[GGA-PBEsol] ordered PtSe₀.₅Te₁.₅ [Cm, No. 8], (010) surface plane, 8.0 Å film: density of states within about 0.2 eV of the Fermi level = 0.619 states/eV per atom
[GGA-PBE] Ag₃LiBr₄ [C2/m, No. 12], (010) surface plane, 8.2 Å film: surface energy = 0.01 J/m2